Simulation summary

According to DFT (r2SCAN), ThCo (space group Cmcm) has a crystallographic density Dx of 11.83 g/cc, a formation energy with respect to competing phases of -55 meV atom⁻¹, a cohesive energy per atom of 5.50 eV/atom and a DOS at the Fermi level of 0.65 per eV per atom. According to r²SCAN+U+rVV10, AlMoSCl₄ (space group C2/c) has a crystallographic density Dx of 3.19 g/cc. According to r²SCAN+rVV10, NiPtCl₆ (space group R3) has a crystallographic density Dx of 4.37 g/cc, a formation energy with respect to competing phases of -57 meV atom⁻¹ and a cohesive energy per atom of 3.25 eV/atom. At the DFT (r2SCAN) level, rock-salt LiBr (space group Fm3̄m) shows a crystallographic density Dx of 3.50 g/cc, a formation energy with respect to competing phases of 7 meV atom⁻¹ and a cohesive energy per atom of 3.19 eV/atom. Measurements on it find a density of 3464 kg/m³ (298 K) and a cohesive energy of 148.7 kcal/mol. According to r²SCAN+rVV10, Li₂Sn(OH)₆ (space group P3̄) has a crystallographic density Dx of 3.38 g/cc, a formation energy with respect to competing phases of 10 meV atom⁻¹ and a cohesive energy per atom of 4.03 eV/atom. At the r²SCAN+U level, CuNi₃O₄ (space group Cmmm) shows a crystallographic density Dx of 6.79 g/cc and a formation energy with respect to competing phases of 45 meV atom⁻¹. According to r²SCAN+U+rVV10, Rb2MnF5 (space group Cmc21) has a crystallographic density Dx of 3.62 g/cc and a formation energy with respect to competing phases of 25 meV atom⁻¹. According to DFT (r2SCAN), alpha-PdCl₂ (space group Pnnm) has a crystallographic density Dx of 4.01 g/cc, a formation energy with respect to competing phases of 31 meV atom⁻¹ and a cohesive energy per atom of 2.87 eV/atom. When PdCl2 (Pnnm) is measured, the density is 4 g/cm³ (orthorhombic, 291 K). When PdCl2 (phase not stated) is measured, the cohesive energy is 2.83 eV per atom (heats of formation). At the DFT (PBE) level, KMgBi (space group P4/nmm) shows a crystallographic density Dx of 4.37 g/cc and a cohesive energy per atom of 2.13 eV/atom. At the DFT (r2SCAN) level, Cr₄Se₄Cl₃F (space group R3m) shows a crystallographic density Dx of 4.24 g/cc, a formation energy with respect to competing phases of 55 meV atom⁻¹ and a cohesive energy per atom of 3.68 eV/atom. According to DFT (r2SCAN), FeBe₄Si (space group F4̄3m) has a crystallographic density Dx of 4.06 g/cc, a formation energy with respect to competing phases of -33 meV atom⁻¹ and a cohesive energy per atom of 4.25 eV/atom. According to DFT (r2SCAN), NbTl₇Se₂ (space group P6̄m2) has a crystallographic density Dx of 10.01 g/cc, a formation energy with respect to competing phases of 19 meV atom⁻¹, a cohesive energy per atom of 2.93 eV/atom and a DOS at the Fermi level of 0.32 per eV per atom. At the DFT (PBE) level, CaAl₂ThO₆ (space group Pmn2₁) shows a crystallographic density Dx of 6.51 g/cc, a formation energy with respect to competing phases of 59 meV atom⁻¹ and a cohesive energy per atom of 6.61 eV/atom. At the r²SCAN+D4 level, GeSiF₈ (space group P4̄3m) shows a crystallographic density Dx of 2.78 g/cc. At the DFT (r2SCAN) level, KRa₂IO₆ (space group C2/m) shows a crystallographic density Dx of 7.07 g/cc, a formation energy with respect to competing phases of -61 meV atom⁻¹ and a cohesive energy per atom of 4.10 eV/atom. According to DFT (PBE), GdNiZn (space group P6̄2m) has a crystallographic density Dx of 8.49 g/cc, a formation energy with respect to competing phases of -18 meV atom⁻¹, a cohesive energy per atom of 3.62 eV/atom and a DOS at the Fermi level of 0.81 per eV per atom. At the r²SCAN+rVV10 level, PbO (space group P63/m) shows a crystallographic density Dx of 8.71 g/cc, a formation energy with respect to competing phases of 108 meV atom⁻¹ and a cohesive energy per atom of 4.14 eV/atom. As measured, PbO (phase not stated) has a density of 9.6 g/cm³. As measured, PbO (red, P4/nmm) has a cohesive energy of 3.4214 eV per atom (0 K). At the DFT (r2SCAN) level, NaBe₂(BO₃)F₂ (space group P321) shows a crystallographic density Dx of 2.26 g/cc and a cohesive energy per atom of 5.73 eV/atom. At the r²SCAN+rVV10 level, Th₂HfTe₆ (space group P3̄1m) shows a crystallographic density Dx of 7.03 g/cc and a cohesive energy per atom of 5.02 eV/atom. According to DFT (r2SCAN), InBr (space group P4mm) has a crystallographic density Dx of 5.03 g/cc, a formation energy with respect to competing phases of 51 meV atom⁻¹ and a cohesive energy per atom of 2.58 eV/atom. In experiments on InBr (orthorhombic, Cmcm), the density is 4.96 g/cm³. At the DFT (r2SCAN) level, MgMo2O7 (space group R-3m) shows a crystallographic density Dx of 2.61 g/cc, a formation energy with respect to competing phases of 21 meV atom⁻¹ and a cohesive energy per atom of 5.59 eV/atom. At the DFT (r2SCAN) level, PbEu₂SnTe₄ (space group P4/mmm) shows a crystallographic density Dx of 6.81 g/cc, a formation energy with respect to competing phases of 11 meV atom⁻¹ and a cohesive energy per atom of 3.61 eV/atom. According to DFT (r2SCAN), CaHfTa₂O₈ (space group P2) has a crystallographic density Dx of 7.93 g/cc, a formation energy with respect to competing phases of 35 meV atom⁻¹ and a cohesive energy per atom of 7.31 eV/atom. At the r²SCAN+rVV10 level, beta-MgMoO₄ (space group C2/m) shows a crystallographic density Dx of 3.86 g/cc, a formation energy with respect to competing phases of 18 meV atom⁻¹ and a cohesive energy per atom of 5.71 eV/atom. At the DFT (r2SCAN) level, Na₂IrH₇ (space group Imm2) shows a crystallographic density Dx of 3.87 g/cc, a formation energy with respect to competing phases of -51 meV atom⁻¹ and a cohesive energy per atom of 2.93 eV/atom. According to DFT (r2SCAN), YNi₃ (space group R3̄m) has a crystallographic density Dx of 7.79 g/cc, a formation energy with respect to competing phases of -4 meV atom⁻¹, a cohesive energy per atom of 4.87 eV/atom and a DOS at the Fermi level of 0.73 per eV per atom. According to r²SCAN+U, RbCoO₂ (space group P2₁) has a crystallographic density Dx of 4.47 g/cc and a formation energy with respect to competing phases of 24 meV atom⁻¹. In experiments on RbCoO2 (orthorhombic, Pbca), the density is 4.46 g/cm³ (powder, directly measured, not X-ray density). According to r²SCAN+rVV10, PbBi₂HgTe₅ (space group R3m) has a crystallographic density Dx of 7.76 g/cc, a formation energy with respect to competing phases of 34 meV atom⁻¹ and a cohesive energy per atom of 2.65 eV/atom. At the DFT (r2SCAN) level, As₃P (space group R3) shows a crystallographic density Dx of 4.58 g/cc and a cohesive energy per atom of 2.94 eV/atom. According to DFT (r2SCAN), Sr2PCl (space group I41/amd) has a crystallographic density Dx of 3.37 g/cc, a formation energy with respect to competing phases of -44 meV atom⁻¹ and a cohesive energy per atom of 4.03 eV/atom. According to r²SCAN+U, NaCuMn₂F₈ (space group P1̄) has a crystallographic density Dx of 3.83 g/cc and a formation energy with respect to competing phases of 5 meV atom⁻¹. According to r²SCAN+D4, Nb₃SeBr₅ (space group P1̄) (no spin) has a crystallographic density Dx of 5.47 g/cc.